DFT results

Crystal  Space group  System  Method  Computed band gap [eV]
Au4Cu4In  I4/m, No. 87  (100) facet, slab thickness = 16.1 Å  HSE06  0.00
Ru2CoAg  P3m1, No. 156  (11-20) facet, slab thickness = 4.0 Å  PBEsol+DMFT  0.00
Pd3Au2In2Sn  R3m, No. 160  (11-20) facet, slab thickness = 6.6 Å  HSE06  0.00
YFeF6  C2/m, No. 12  -  HISS  6.26
YRhAu2  I-4m2, No. 119  (100) facet, slab thickness = 12.5 Å  HSE06  0.00
Cd4ZnSeTe4  I-4m2  (100) surface, 4.5 Å film  HSE06  2.57
HfZrSeTe3  Cm, No. 8  -  r2SCAN  0.00
V6Mo  R-3, No. 148  -  r²SCAN+SOC  0.00